Calculated properties

According to PBE0@PBE, an isolated sheet of Sb₂Cl₃I₃ (space group P31m) (2-layer stack) (remark: doubtful) has a valence band maximum below the vacuum level of 7.75 eV. At the PET-MAD-S 1.6+D3(BJ) (machine-learned potential) level, InAlGa4As6 (space group P3m1) shows a bulk modulus B of 65 GPa.